Formula; Space group; System; Theory; Result
GeOP2Si; No. 4; biaxially strained by +1% in the (010) plane; DFT (r2SCAN); volume 19.5 Å³ per atom
GeHf2O6; C222; -; DFT (r2SCAN); computed band gap 4.95 eV